r²SCAN run on Ti4TaC5 (space group I4/mmm) finished: G = 214 GPa, Young's modulus of elasticity = 511 GPa
r2SCAN+rVV10 run on mackinawite (FeS) finished: G = 22 GPa, Young's modulus of elasticity = 54 GPa